Simulation summary

MnCu8 (space group No. 139), on the lattice of MnPt8 by PBEsol+DMFT => largest lasting moment of a d shell in the paramagnet 3.905 μB, largest instantaneous moment of a d shell 3.975 μB
WFe2Ni (space group No. 123), at 5 GPa by PBEsol+DMFT => largest lasting moment of a d shell in the paramagnet 0.594 μB, largest instantaneous moment of a d shell 1.855 μB, mass enhancement of the quasiparticles 1.800
HfCo2Cu (space group No. 123) by PBEsol+DMFT => largest lasting moment of a d shell in the paramagnet 0.339 μB, largest instantaneous moment of a d shell 1.415 μB, mass enhancement of the quasiparticles 1.628
Ag4TiS4 (space group No. 121) by PBEsol+DMFT => largest lasting moment of a d shell in the paramagnet 0.033 μB, largest instantaneous moment of a d shell 1.518 μB
Fe2Co3Ge (space group No. 164), -1% uniaxial strain along [0001] by PBEsol+DMFT => largest lasting moment of a d shell in the paramagnet 2.569 μB, largest instantaneous moment of a d shell 2.772 μB
MgLaNiSi2 (space group I-4m2) by PBEsol+DMFT => largest lasting moment of a d shell in the paramagnet 0.035 μB, largest instantaneous moment of a d shell 0.983 μB, mass enhancement of the quasiparticles 1.131
NbZn (space group P21/m) by PBEsol+DMFT => largest lasting moment of a d shell in the paramagnet 0.093 μB, largest instantaneous moment of a d shell 1.764 μB, mass enhancement of the quasiparticles 1.115
MnV2S4 (space group No. 2), on the lattice of MnCr2S4 by PBEsol+DMFT => largest lasting moment of a d shell in the paramagnet 4.281 μB, largest instantaneous moment of a d shell 4.376 μB
V3C2N (space group No. 71), +1.5% biaxial strain in the (001) plane, other dimensions held by PBEsol+DMFT => largest lasting moment of a d shell in the paramagnet 0.222 μB, largest instantaneous moment of a d shell 1.751 μB, mass enhancement of the quasiparticles 1.304
VSb2 (space group I4/mcm) by PBEsol+DMFT => largest lasting moment of a d shell in the paramagnet 0.504 μB, largest instantaneous moment of a d shell 1.954 μB, mass enhancement of the quasiparticles 1.417
Zr2Nb2CN3 (space group Cmmm) by PBEsol+DMFT => largest lasting moment of a d shell in the paramagnet 0.099 μB, largest instantaneous moment of a d shell 1.617 μB, mass enhancement of the quasiparticles 1.079
Sc3NiIn2 (space group No. 123) by PBEsol+DMFT => largest lasting moment of a d shell in the paramagnet 0.072 μB, largest instantaneous moment of a d shell 1.029 μB, mass enhancement of the quasiparticles 1.048
Fe3GaSi2 (space group No. 191), +0.8% biaxial strain in the (0001) plane by PBEsol+DMFT => largest lasting moment of a d shell in the paramagnet 1.075 μB, largest instantaneous moment of a d shell 1.935 μB, mass enhancement of the quasiparticles 2.752
Ru2Si (space group No. 225) by PBEsol+DMFT => largest lasting moment of a d shell in the paramagnet 0.186 μB, largest instantaneous moment of a d shell 1.509 μB, mass enhancement of the quasiparticles 1.263
NbIr3Si4 (space group No. 146) by PBEsol+DMFT => largest lasting moment of a d shell in the paramagnet 0.079 μB, largest instantaneous moment of a d shell 1.689 μB, mass enhancement of the quasiparticles 1.028
NiPS (space group P3m1) by PBEsol+DMFT => largest lasting moment of a d shell in the paramagnet 0.008 μB, largest instantaneous moment of a d shell 1.042 μB, mass enhancement of the quasiparticles 1.067